YRuPdSi2 [I-4m2] by AM05 => density of states within about 0.2 eV of the Fermi level 0.445 states/eV per atom
Ba2NiSi3 [Pmm2] by DFT-LDA => density of states within about 0.2 eV of the Fermi level 0.640 states/eV per atom
ZrTiNi2Ge4 [P4mm], at 5 GPa by DFT-LDA => density of states within about 0.2 eV of the Fermi level 0.651 states/eV per atom
A15 Mo3Ir by SCAN => density of states within about 0.2 eV of the Fermi level 0.975 states/eV per atom
ZrAgCd2 [P4/mmm], on the lattice of ZrAgIn2 by GGA-PBEsol => density of states within about 0.2 eV of the Fermi level 1.020 states/eV per atom, mean Fermi velocity 3.433 10⁵ m/s, Drude plasma energy (mean over directions) 4.541 eV, Drude plasma energy (in the basal plane) 4.464 eV, Drude plasma energy (along c) 4.691 eV, resistivity times mean free path, ρλ (mean over directions) 10.16 10⁻¹⁶ Ω m²
Cu2Al [Cmcm] by BEEF-vdW => density of states within about 0.2 eV of the Fermi level 0.293 states/eV per atom
MgTiGa2 [P4/mmm], +1.6% uniaxial strain along [001], other dimensions held by r2SCAN meta-GGA => density of states within about 0.2 eV of the Fermi level 0.349 states/eV per atom, mean Fermi velocity 5.601 10⁵ m/s, energy relative to the unstrained cell 2.374 meV/atom, uniaxial stress, positive in tension 2.876 GPa
NbMo5PtIr [Pmm2] by optB88-vdW => density of states within about 0.2 eV of the Fermi level 1.223 states/eV per atom
Mg2B [P-3m1] by HSE06 hybrid DFT => density of states within about 0.2 eV of the Fermi level 0.262 states/eV per atom
Hf3Cu2 [I4/mmm], at 4 GPa by r2SCAN+SOC => density of states within about 0.2 eV of the Fermi level 0.666 states/eV per atom
Ti2MoGa [P4/mmm] by SCAN+rVV10 => density of states within about 0.2 eV of the Fermi level 0.618 states/eV per atom, mean Fermi velocity 3.774 10⁵ m/s
Cr3Si-type V3Ge by WC => density of states within about 0.2 eV of the Fermi level 1.562 states/eV per atom